Simulation summary

* triclinic C$_{18}$H$_{16}$N$_2$O in P$\bar{1}$, no. 2: r2SCAN+rVV10 average partial charge on carbon by Bader partitioning 0.16 e, average partial charge on hydrogen by Bader partitioning 0.06 e, average partial charge on oxygen by Bader partitioning -1.19 e, average partial charge on nitrogen by Bader partitioning -1.30 e
* monoclinic LuFe$_2$O$_4$ in Pm, no. 6: HSE06 largest unsigned sphere-projected magnetic moment among iron sites 3.86 μ_B, largest unsigned sphere-projected magnetic moment among oxygen sites 0.12 μ_B
* monoclinic Ba$_2$PbTeO$_6$ in C2/m, no. 12: r2SCAN shifted to the HSE06 gap long-wavelength refractive index 2.10, electronic dielectric constant 4.41, refractive index at 589 nm 2.17, optical anisotropy Δn in the long-wavelength limit 0.035, birefringence Δn at 589 nm 0.042, ν$_d$ 20
* LaCu2GaAl in P4/nmm: r2SCAN real dielectric function ε$_1$(633 nm) -5.2, ε″(633 nm) 13
* rock-salt LaS in Fm-3m: r2SCAN+rVV10 interband part of Im ε(ω) at a photon energy of 3 eV 2.3, interband part of Im ε(ω) at a photon energy of 5 eV 3.4
* LaNi9Ge2 in I41/amd: r2SCAN first-neighbor distance r(Ni–Ge) 2.36 Å, first-neighbor distance r(La–Ni) 3.08 Å
* Sc3Pd2In in P4/mmm: r2SCAN 450 nm reflectance 31 %, 550 nm reflectance 46 %, 633 nm reflectance 52 %, 650 nm reflectance 52 %
* monoclinic Cu(OH)Cl in P2$_1$/c, no. 14: r2SCAN+U+rVV10 largest spin magnetic moment in an atom-centered sphere 0.70 μ_B, ΔE (lowest non-altermagnetic order minus lowest altermagnetic order) -0.8 meV per magnetic atom
* rhombohedral Fr$_2$NaMo$_3$F$_{12}$ in R$\bar{3}$m, no. 166: HSE06 largest unsigned sphere-projected magnetic moment among molybdenum sites 1.70 μ_B
* orthorhombic Sc$_3$Ti in Pmm2, no. 25: r2SCAN average partial charge on titanium by Bader partitioning -1.76 e
* Ba3Pt7B2 in R-3m: r2SCAN K$_0$ 123 GPa
* monoclinic Na$_2$Ag$_2$NpS$_4$ in C2/m, no. 12: r2SCAN electron effective mass along b 3.9 mₑ, electron effective mass perpendicular to the bc plane 7.0 mₑ, electron mass parallel to the c-axis 12 mₑ
* orthorhombic Ba$_2$RhPdBi$_4$ in Amm2, no. 38: r2SCAN+rVV10 K$_0$ 57 GPa
* tetragonal NiGaSi in P4/nmm, no. 129: r2SCAN CIELAB lightness L* 67, CIE a* 5, b* coordinate in CIELAB colour space -18, C* value in CIELAB color space 19
* rhombohedral MnCr$_2$SnO$_6$ in R3, no. 146: r2SCAN+U magnetization M 0.1 Bohr magnetons per atom
* monoclinic Rb$_3$K$_2$IrO$_6$ in C2/m, no. 12: HSE06 largest unsigned sphere-projected magnetic moment among iridium sites 0.81 μ_B, largest unsigned sphere-projected magnetic moment among oxygen sites 0.26 μ_B